{"formula": "RhZnZr", "sg": "P-62m", "xc": "r2SCAN", "mean atoms-in-molecules (AIM) basin volume for Zr [Å³]": 14.0, "mean atoms-in-molecules (AIM) basin volume for Rh [Å³]": 21.2, "mean atoms-in-molecules (AIM) basin volume for Zn [Å³]": 14.9}
{"formula": "Ag2Pd5W", "sg": "I4/mmm", "xc": "r2SCAN", "mean atoms-in-molecules (AIM) basin volume for W [Å³]": 13.8, "mean atoms-in-molecules (AIM) basin volume for Pd [Å³]": 15.5, "mean atoms-in-molecules (AIM) basin volume for Ag [Å³]": 16.1}
{"formula": "Nd2RhSi3", "sg": "P6/mmm", "xc": "r2SCAN", "mean atoms-in-molecules (AIM) basin volume for Nd [Å³]": 19.7, "mean atoms-in-molecules (AIM) basin volume for Rh [Å³]": 23.6, "mean atoms-in-molecules (AIM) basin volume for Si [Å³]": 20.3}
{"formula": "Zr4Ti2C3S3", "sg": "C2/c", "xc": "r2SCAN", "mean atoms-in-molecules (AIM) basin volume for Zr [Å³]": 12.4, "mean atoms-in-molecules (AIM) basin volume for Ti [Å³]": 9.4, "mean atoms-in-molecules (AIM) basin volume for C [Å³]": 14.7, "mean atoms-in-molecules (AIM) basin volume for S [Å³]": 20.8}
{"formula": "Au2Pd3Sc2", "sg": "C2/m", "xc": "r2SCAN", "mean atoms-in-molecules (AIM) basin volume for Sc [Å³]": 10.2, "mean atoms-in-molecules (AIM) basin volume for Pd [Å³]": 17.9, "mean atoms-in-molecules (AIM) basin volume for Au [Å³]": 21.9}
{"formula": "TbMo6Se8", "sg": "R-3", "xc": "r2SCAN", "mean atoms-in-molecules (AIM) basin volume for Tb [Å³]": 17.8, "mean atoms-in-molecules (AIM) basin volume for Mo [Å³]": 14.2, "mean atoms-in-molecules (AIM) basin volume for Se [Å³]": 25.8}
{"formula": "SbSc5Te5", "sg": "C2/m", "xc": "r²SCAN+rVV10", "mean atoms-in-molecules (AIM) basin volume for Sc [Å³]": 12.1, "mean atoms-in-molecules (AIM) basin volume for Sb [Å³]": 38.0, "mean atoms-in-molecules (AIM) basin volume for Te [Å³]": 39.7}
{"formula": "CoIrNi4Rh2", "sg": "P2/m", "xc": "r2SCAN", "mean atoms-in-molecules (AIM) basin volume for Co [Å³]": 10.3, "mean atoms-in-molecules (AIM) basin volume for Ni [Å³]": 10.7, "mean atoms-in-molecules (AIM) basin volume for Rh [Å³]": 13.9, "mean atoms-in-molecules (AIM) basin volume for Ir [Å³]": 16.1}
{"formula": "Y2(SO4)3 (yttrium sulphate)", "sg": "R-3c", "xc": "r2SCAN", "mean atoms-in-molecules (AIM) basin volume for Y [Å³]": 12.7, "mean atoms-in-molecules (AIM) basin volume for S [Å³]": 3.4, "mean atoms-in-molecules (AIM) basin volume for O [Å³]": 17.7}
{"formula": "GeNi2Y2", "sg": "C2/c", "xc": "r2SCAN", "mean atoms-in-molecules (AIM) basin volume for Y [Å³]": 15.7, "mean atoms-in-molecules (AIM) basin volume for Ni [Å³]": 18.2, "mean atoms-in-molecules (AIM) basin volume for Ge [Å³]": 22.8}
{"formula": "SrV6O11", "sg": "P21/m", "xc": "r²SCAN+U", "mean atoms-in-molecules (AIM) basin volume for Sr [Å³]": 16.2, "mean atoms-in-molecules (AIM) basin volume for V [Å³]": 7.6, "mean atoms-in-molecules (AIM) basin volume for O [Å³]": 11.8}
{"formula": "C12H24Cl2N4NiO18Sr2", "sg": "P-1", "xc": "r²SCAN+U+rVV10", "mean atoms-in-molecules (AIM) basin volume for Sr [Å³]": 16.6, "mean atoms-in-molecules (AIM) basin volume for Ni [Å³]": 9.0, "mean atoms-in-molecules (AIM) basin volume for C [Å³]": 7.4, "mean atoms-in-molecules (AIM) basin volume for O [Å³]": 17.1, "mean atoms-in-molecules (AIM) basin volume for N [Å³]": 13.7, "mean atoms-in-molecules (AIM) basin volume for H [Å³]": 2.7}
{"formula": "AuSn5Te4", "sg": "I4/mmm", "xc": "r²SCAN+rVV10", "mean atoms-in-molecules (AIM) basin volume for Au [Å³]": 29.4, "mean atoms-in-molecules (AIM) basin volume for Sn [Å³]": 24.6, "mean atoms-in-molecules (AIM) basin volume for Te [Å³]": 35.4}
{"formula": "Ge2ICl3", "sg": "C2/m", "xc": "r²SCAN+rVV10", "mean atoms-in-molecules (AIM) basin volume for Ge [Å³]": 19.6, "mean atoms-in-molecules (AIM) basin volume for I [Å³]": 44.2, "mean atoms-in-molecules (AIM) basin volume for Cl [Å³]": 30.4}
{"formula": "AmCaMnO6Ti", "sg": "Pc", "xc": "r²SCAN+U", "mean atoms-in-molecules (AIM) basin volume for Ca [Å³]": 11.4, "mean atoms-in-molecules (AIM) basin volume for Mn [Å³]": 7.6, "mean atoms-in-molecules (AIM) basin volume for Am [Å³]": 16.5, "mean atoms-in-molecules (AIM) basin volume for Ti [Å³]": 6.7, "mean atoms-in-molecules (AIM) basin volume for O [Å³]": 12.2}
{"formula": "Ni3Pt3Al2", "sg": "Pmmm", "xc": "r2SCAN", "mean atoms-in-molecules (AIM) basin volume for Ni [Å³]": 11.6, "mean atoms-in-molecules (AIM) basin volume for Pt [Å³]": 19.7, "mean atoms-in-molecules (AIM) basin volume for Al [Å³]": 5.1}
{"formula": "AuCaP", "sg": "P63/mmc", "xc": "r2SCAN", "mean atoms-in-molecules (AIM) basin volume for Ca [Å³]": 13.4, "mean atoms-in-molecules (AIM) basin volume for Au [Å³]": 25.5, "mean atoms-in-molecules (AIM) basin volume for P [Å³]": 23.5}
{"formula": "Bi2La4Te", "sg": "I-42d", "xc": "r²SCAN+rVV10", "mean atoms-in-molecules (AIM) basin volume for La [Å³]": 26.5, "mean atoms-in-molecules (AIM) basin volume for Bi [Å³]": 43.0, "mean atoms-in-molecules (AIM) basin volume for Te [Å³]": 40.1}
{"formula": "Al2InSb3", "sg": "Cc", "xc": "r²SCAN+rVV10", "mean atoms-in-molecules (AIM) basin volume for In [Å³]": 26.7, "mean atoms-in-molecules (AIM) basin volume for Al [Å³]": 10.3, "mean atoms-in-molecules (AIM) basin volume for Sb [Å³]": 45.9}
{"formula": "CaPPt", "sg": "I41md", "xc": "r2SCAN", "mean atoms-in-molecules (AIM) basin volume for Ca [Å³]": 12.9, "mean atoms-in-molecules (AIM) basin volume for Pt [Å³]": 25.0, "mean atoms-in-molecules (AIM) basin volume for P [Å³]": 20.7}
{"formula": "AuMg4Sc5", "sg": "P4/mmm", "xc": "r2SCAN", "mean atoms-in-molecules (AIM) basin volume for Sc [Å³]": 16.6, "mean atoms-in-molecules (AIM) basin volume for Mg [Å³]": 26.4, "mean atoms-in-molecules (AIM) basin volume for Au [Å³]": 34.4}
{"formula": "Br7Rb3Th", "sg": "Cm", "xc": "r²SCAN+rVV10", "mean atoms-in-molecules (AIM) basin volume for Rb [Å³]": 29.1, "mean atoms-in-molecules (AIM) basin volume for Th [Å³]": 21.1, "mean atoms-in-molecules (AIM) basin volume for Br [Å³]": 41.6}
{"formula": "Ag5Y3", "sg": "P-62m", "xc": "r2SCAN", "mean atoms-in-molecules (AIM) basin volume for Y [Å³]": 16.6, "mean atoms-in-molecules (AIM) basin volume for Ag [Å³]": 26.5}
{"formula": "S2SeY4Zn", "sg": "P2/m", "xc": "r2SCAN", "mean atoms-in-molecules (AIM) basin volume for Y [Å³]": 16.1, "mean atoms-in-molecules (AIM) basin volume for Zn [Å³]": 31.2, "mean atoms-in-molecules (AIM) basin volume for Se [Å³]": 31.0, "mean atoms-in-molecules (AIM) basin volume for S [Å³]": 28.0}